DFT results

Crystal; Symmetry; System; Theory; Result
La5SnTe4; I4/m; (110)-oriented surface, 14.4-Å-thick slab; DFT (r2SCAN); surface energy 0.62 J/m²
AgSn2Sb3; Cc; indium replacing tin (site 2 of 2), on 1 of 12 sublattice sites; DFT (r2SCAN); "lattice constant a 7.930 Å; lattice constant b 13.78 Å; lattice constant c 7.924 Å; mean distance from the doped site to its 4 nearest neighbours 2.841 Å; change in volume per atom -0.348 %"
HfTaN; P4/nmm; -; DFT-PBEsol; density of states within about 0.4 eV of the Fermi level 0.451 states/eV per atom
V5MoMn4; P4/mmm; -; DFT (r2SCAN); formation energy -0.11 eV per atom
Ba6PtS5; C2/m; (010)-oriented surface, 20.1-Å-thick slab; DFT (r2SCAN); calculated band gap 2.12 eV
Au4InP10; R3m; -; r2SCAN-L; density of states within about 0.4 eV of the Fermi level 0.279 states/eV per atom
GaAlSb2; C222; neutral gallium antisite on the aluminum site (site 1 of 2), 24-site supercell; DFT (r2SCAN); "mean outward shift of the defect site's first shell of neighbours -0.009 Å; largest shift of a host atom 0.010 Å"
Pd20Zn3Cd; I4/mmm; -; DFT-PBEsol; "density of states within about 0.4 eV of the Fermi level 1.197 states/eV per atom; energy of mixing from Pd5Zn and Pd5Cd in the P4/mmm structure 11.77 meV/atom"
AlB2-type MgB2; P6/mmm; (10-11)-oriented surface, 10.6-Å-thick slab; HSEsol; work function 3.48 eV
RhClI2; -; Se substituting for I in a sheet, 1 in 16; r2SCAN+D3(BJ); "net spin moment of the cell 1 μB; largest spin moment on one atom 0.433 μB"
Ti2MoSb; P4/mmm; (110)-oriented surface, 4.8-Å-thick slab; hybrid DFT (HSE06); density of states within about 0.2 eV of the Fermi level 0.868 states/eV per atom
Hf2ZrMo3N6; P-62m; (10-10) surface, 8.8 Å film; PET-OMat-S (machine-learned potential); surface energy 1.87 J/m²